crystal & symmetry & system & method & remark & result \\
\hline
the reaction Ru(Me-amd)2(CO)2* + O* → Ru(Me-amd)2(CO)* + CO2* on Ru(10-15) & - & Me-amd: N,N'-dimethylacetamidinate & r2SCAN+rVV10//rev-vdW-DF2 & this method puts whole depositions too far uphill & reaction energy (each species adsorbed separately) -0.11 eV \\
TaN & P-6m2 & freestanding 0.76-nm-thick (10-10)-oriented thin film, Ta-terminated upper face, dissimilar lower face, 6 atomic layers, I ∥ [0001] at 300 K & RPBE on rescaled r2SCAN geometries & not checked against measurements & ballistic conductance per width (Fermi level shifted by -0.2 eV) 3.40 G₀/nm; ballistic conductance per width (Fermi level shifted by -0.1 eV) 3.68 G₀/nm; ballistic conductance per width (Fermi level shifted by +0.1 eV) 4.86 G₀/nm; ballistic conductance per width (Fermi level shifted by +0.2 eV) 5.04 G₀/nm \\
Cl⁺ fragment ion production via e⁻ + Ga(GeH₃)Cl₂ → Ga(GeH₃)Cl + Cl⁺ + 2e⁻ in the gas phase & - & - & r2SCAN-D4//ωB97X-D3(BJ) & not checked against measurements & thermochemical threshold energy at 0 K 17.24 eV \\
gaseous WF2 & - & name: tungsten difluoride & ωB97M-V//ωB97X-D3(BJ) & a ground state's spin is unsure & W 6s share of the orbital emptied by vertical ionization 68 %; W 5d share of the orbital emptied by vertical ionization 31 %; root-mean-square radius of the orbital emptied by vertical ionization 1.6 Å \\
Cl₂ adsorbate on the (010) face of fluorinated β-Ga₂O₃, 2.9 terminal F/nm² and 8.7 bridging F/nm² & - & undissociated, 0.73 molecules/nm² & RPBE-D3//r2SCAN+rVV10 & not checked against measurements; the surface is metastable, as it has a lower form & adsorption energy (negative if bound) -0.36 eV \\
h-BN & - & Ti dopant on a B site (TiB) & DD-RSH-CAM & less sure for a partly filled d or f shell; a charge may not be stable; this method missed its lab check & transition level above valence band (-1/-2) 6.49 eV; transition level below conduction band (-1/-2) 0.24 eV \\
bixbyite In2O3 & Ia-3 & Ti on In's site next to a vacancy of In, charge -1, spin 1/2, on the In site with 6 O at a mean 2.18 Å and the In site with 6 O at a mean 2.19 Å, about C1 symmetry, nucleus: In with 6 O at 2.10 to 2.27 Å, 2.27 Å from the atom with the most spin & PBEsol on HSE06 geometries & this charge is never the stable one; the isotropic part lacks core polarization & isotropic ¹¹⁵In hyperfine coupling a -115 MHz; axial ¹¹⁵In hyperfine coupling b (A∥ = a + 2b) -1.16 MHz \\
bare Mo(110) & - & ordered monolayer of the phosphonic acid C10H6F17O3P (R-PO(OH)2 → RPO3H* + ½ H2, R = 1H,1H,2H,2H-perfluorodecyl), 2.86 molecules per nm², 1 per cell & BEEF-vdW on rev-vdW-DF2 geometries & this kind of calculation missed its lab check; such changes were mostly too negative & change in work function on coating -0.72 eV \\
host Al-O bond close to the interface of an amorphous Al₂O₃ film on amorphous SiO₂ & - & 0.6 Å into the amorphous Al2O3 from interface 1, total charge 0, reaction: Al-O + H2O → Al-OH + H-O & RPBE & one path at one site in one model; the bonds that change differ from those named; an end point may not be fully relaxed; more than one step, with one saddle converged; not checked against measurements & forward barrier 1.08 eV \\
free pair of neutral neon atoms & - & in the lowest electronic state located & scalar-relativistic r2SCAN & - & energy of the next electron configuration found above the lowest (0.1 Å apart) 0.88 eV; energy of the next electron configuration found above the lowest (0.125 Å apart) 0.69 eV; energy of the next electron configuration found above the lowest (0.25 Å apart) 0.36 eV; energy of the next electron configuration found above the lowest (0.3 Å apart) 0.32 eV; energy of the next electron configuration found above the lowest (0.35 Å apart) 0.09 eV; energy of the next electron configuration found above the lowest (0.4 Å apart) 0.04 eV \\
GaN (wurtzite), Gd content 16.7% of cation sites & - & (0001) film, -3% epitaxial strain, one Ga₄₀Gd₈N₄₈ SQS supercell & DFT (r2SCAN) & not checked against measurements & lattice constant a 3.199 Å; lattice constant c 5.401 Å \\
Si0.5Ge0.5(100)-(2×1), with one H on each dimer atom & - & reaction Si-H* + BCl3 → Si-Cl* + BHCl2, 1.22 nm² cell, gas at 10 Pa & transition-state theory on HSE06-D3(BJ)//r2SCAN+rVV10 & r2SCAN+rVV10 missed its lab check on sticking probabilities; one random arrangement of the alloy; with estimated vibrations & log10 of the net rate per site in s⁻¹, ignoring competing reactions (150 °C) -2.5; log10 of the net rate per site in s⁻¹, ignoring competing reactions (250 °C) -2.0; log10 of the net rate per site in s⁻¹, ignoring competing reactions (350 °C) -1.6; log10 of the net rate per site in s⁻¹, ignoring competing reactions (450 °C) -1.3 \\
gas-phase dissociation SnMeBr⁺ → SnBr⁺ + CH3 & - & - & ωB97M-V//ωB97X-D3(BJ) & not checked against measurements & dissociation energy at 0 K 1.00 eV \\
H-terminated Ge(110) (one H per surface Ge atom) & - & etch step (*Ge)(*GeH)2GeH + HF(g) → (*Ge)(*GeH)2GeF + H2(g) (HF replacing H), simulation box with 1.36 nm² in-plane area & r2SCAN+rVV10 & its k-points omit Γ, so the gap may be too wide & calculated gap of the thin slab with its surface states (before the step) 2.13 eV; calculated gap of the thin slab with its surface states (at the transition state) 1.93 eV; calculated gap of the thin slab with its surface states (after the step, with any gaseous product gone) 2.13 eV \\
an isolated pair of neutral Lu and Pt atoms & - & lowest electronic state found, head-on collision, by centre-of-mass energy & scalar-relativistic CCSD(T) & not checked against measurements; lacks spin-orbit coupling, which matters here & distance of closest approach (at 1 eV) 1.774 Å; distance of closest approach (at 3 eV) 1.724 Å; distance of closest approach (at 10 eV) 1.608 Å; distance of closest approach (at 30 eV) 1.436 Å; distance of closest approach (at 100 eV) 1.204 Å \\
amorphous Si3N4 with 4.3 NH2 and 4.3 NH per nm² & - & butanal adsorbed, 1.16 nm² cell & transition-state theory on rev-vdW-DF2//r2SCAN+rVV10 & not checked against measurements; one patch of a glass that a learned potential made; the slab has a lower form & Arrhenius activation energy of molecular desorption (250 °C) 0.51 eV; log10 of the rate constant of molecular desorption in s⁻¹ (150 °C) 10.9; log10 of the rate constant of molecular desorption in s⁻¹ (250 °C) 12.0; log10 of the rate constant of molecular desorption in s⁻¹ (350 °C) 12.8 \\
SrNi₁₂B₆ & R-3m & structure optimized with r2SCAN & LAK + Boltzmann transport with a constant mean free path & not checked against measurements & transverse orbital magnetoresistance Δρ/ρ (averaged over three axes, with field times mean free path at 100 T nm) 2.4 %; transverse orbital magnetoresistance Δρ/ρ (averaged over three axes, with field times mean free path at 1000 T nm) 48 %; longitudinal orbital magnetoresistance Δρ/ρ (averaged over three axes, with field times mean free path at 100 T nm) 1.1 %; longitudinal orbital magnetoresistance Δρ/ρ (averaged over three axes, with field times mean free path at 1000 T nm) 22 % \\
SiFN(CH₃)₂ on the silicon-terminated IrSi(011) surface, Miller index referred to axes b < a < c & - & - & r2SCAN+rVV10//rev-vdW-DF2 & the same calculation in rev-vdW-DF2 missed its lab check & formation energy (against CH4(g), NH3(g), SiH4(g), HF(g) and H2(g)) -2.27 eV \\
hydrogen-passivated silicon (110) surface outside the reaction site & - & reaction SiHCl(g) → SiHCl* (addition to dangling bonds; the Si atom bridges the two sites) at two bonded surface atoms (bare Si and bare Si), slab model with a 1.25 nm² lateral cell & RPBE//r2SCAN+rVV10 & not checked against measurements & reaction energy (from the separated reactants to the product) -2.21 eV \\
amorphous In-Ga-Zn oxide (In:Ga:Zn = 4:2:3) & - & O atom (of a hydroxyl; neighbours Ga at 1.93 Å (which has 4 O), In at 2.28 Å (6 O); H at 1.010 Å; 1.01 Å from the defect) at interstitial H (charge +1; as a hydroxyl; nearest metals Ga at 2.4 Å, In at 2.7 Å, Ga at 2.8 Å, In at 2.8 Å and In at 2.8 Å) & DFT (r2SCAN) & not checked against measurements; a learned potential made the glass; without the cell's charged background, about 0.2 eV higher per unit of positive charge; with the core hole its sign may differ & initial-state O 1s binding-energy shift (relative to its element's mean in the defect-free film) 0.93 eV; initial-state O 1s binding-energy shift (relative to the same atom without the defect) 1.05 eV \\
cassiterite (SnO₂) & - & Sb dopant on a Sn site (SbSn), charge state +1, free-carrier scattering neglected, defect concentration 1 × 10²⁰ cm⁻³, directionally averaged & r2SCAN + T-matrix and Boltzmann transport & this method missed its lab check on dopants that give free carriers; the defect's scattering is probably a little low & lattice thermal conductivity at 200 K 75.1 W/(m K); lattice thermal conductivity at 400 K 32.1 W/(m K); lattice thermal conductivity at 600 K 20.3 W/(m K) \\
reaction C₂H₅* + O* → C₂H₄* + OH* on the Rh(111) surface & - & - & harmonic transition-state theory on optB88-vdW//rev-vdW-DF2 & the same calculation in rev-vdW-DF2 missed its lab check on barriers & log10 of the forward rate constant in s⁻¹ (200 °C, per site at unit coverages) 1.2; log10 of the forward rate constant in s⁻¹ (300 °C, per site at unit coverages) 3.2; log10 of the forward rate constant in s⁻¹ (400 °C, per site at unit coverages) 4.6; log10 of the backward rate constant in s⁻¹ (300 °C, per site at unit coverages) 2.9 \\
free-standing Hf₀.₅Zr₀.₅O₂ slab (parent phase: non-polar orthorhombic Pbcn, orientation: (010), cation layers: 6) & - & indices defined for lattice constants 4.9, 5.7, 5.2 Å, hafnium and zirconium occupying alternate planes, double-sided adsorption with 2 H₂O per side in a 26 Å² cell & one-shot HSE06 on r2SCAN+rVV10 orbitals and geometries & the same calculation in r2SCAN+rVV10 missed its lab check; it may have no barrier to the lower form; only metastable & surface energy (mean of both faces, relative to the crystal and free H2O at 0 K) -0.01 J/m²; energy change from the bare film (per H2O taken up, negative if favorable) -1.081 eV \\
antipolar orthorhombic (Pbca) ZrO2 with Y on 6.25% of the cation sites and compensating vacancies on 1.56% of the O sites, with the dopants filling adjacent cation planes in turn, normal to the polar phase's c axis & - & variable-cell relaxation to zero stress, Zr₃₀Y₂O₆₃ supercell & DFT-PBEsol & not checked against measurements & calculated band gap (counting any defect levels) 3.42 eV \\